DFT results

* amorphous HfO2 with 6.7 OH per 100 Å² of surface, reaction O-H* + HfCpCl3 → O-HfCl3* + CpH (HfCpCl3 = trichloro(cyclopentadienyl)hafnium) at a full inhibitor layer of butanethiol (bound by BuSH + OH* → C4H9S* + H2O; 3.3 per nm²), less one molecule per cell,, 1.19 nm² surface unit cell, gas-phase pressure of 10 Pa: transition-state theory on rev-vdW-DF2//r2SCAN+rVV10 (remark: not checked against measurements; one patch of a glass that a learned potential made; with estimated vibrations) log10(net TOF / s⁻¹) at 150 °C, without competing reactions -4.1, log10(net TOF / s⁻¹) at 250 °C, without competing reactions -2.6, log10(net TOF / s⁻¹) at 350 °C, without competing reactions -2.5
* bare TiN(100), reaction Ru(tmm)(CO)3 → Ru(tmm)(CO)2* + CO* (Ru(tmm)(CO)3 = tricarbonyl(trimethylenemethane)ruthenium) at a full inhibitor layer of methanesulfonic acid (bound by MeSO3H → CH3SO3* + ½ H2; 5.6 per nm²), 1.78 nm² cell, gas at 10 Pa: transition-state theory on optB88-vdW//r2SCAN+rVV10 (remark: not checked against measurements; a surface atom is drawn up, over an unknown barrier; from a constrained structure, not a true saddle; its electronic state is in doubt; the final products' energy is unknown; with estimated vibrations) log10(net TOF / s⁻¹) at 150 °C, without competing reactions -67.7, log10(net TOF / s⁻¹) at 250 °C, without competing reactions -55.2, log10(net TOF / s⁻¹) at 350 °C, without competing reactions -46.7
* amorphous SiO2 with 4.1 OH per 100 Å² of surface, reaction O-H* + RuCpEt(CO)2 → O-Ru(C5H5)(CO)2* + C2H6 (RuCpEt(CO)2 = dicarbonyl(cyclopentadienyl)(ethyl)ruthenium) at a full inhibitor layer of bis(dimethylamino)dimethylsilane (bound by SiMe2(NMe2)2 + H* → SiC4H12N* + C2H7N; 2.1 per nm²), less one molecule per cell,, 1.45 nm² surface unit cell, gas-phase pressure of 10 Pa: transition-state theory on r2SCAN+rVV10 (remark: not checked against measurements; one patch of a glass that a learned potential made; the reference layer relaxed to a lower form; the slab has a lower form; with estimated vibrations) log10(net TOF / s⁻¹) at 150 °C, without competing reactions -14.7, log10(net TOF / s⁻¹) at 250 °C, without competing reactions -12.1, log10(net TOF / s⁻¹) at 350 °C, without competing reactions -10.3
* clean tungsten (110) surface, reaction Hf(NMe2)4 → C8H23HfN4* + H* (by C-H scission; Hf(NMe2)4 = tetrakis(dimethylamido)hafnium) at a full inhibitor layer of dichlorodimethylsilane (bound by SiMe2Cl2 → SiC2H6* + 2 Cl*; 2.0 per nm²), less one molecule per cell,, lateral cell area: 1.48 nm²: optB88-vdW//r2SCAN+rVV10 (remark: not checked against measurements) apparent barrier (transition state vs. separated reactants) -0.72 eV, barrier height measured from the adsorbed state 0.40 eV, inhibitor-induced shift in transition-state energy (inhibited minus uninhibited surface, each at its best site) 2.21 eV, reaction energy from the separated reactants to the adsorbed products -0.99 eV
* bare Ru(0001), reaction Ru(acac)3 → Ru(acac)2* + acac* (Ru(acac)3 = tris(acetylacetonato)ruthenium) at a full inhibitor layer of aniline (bound by aniline → C6H6N* + ½ H2; 1.9 per nm²), 1.57 nm² cell: rev-vdW-DF2//r2SCAN+rVV10 (remark: not checked against measurements; its electronic state is in doubt) reaction energy from the separated reactants to the adsorbed products 0.14 eV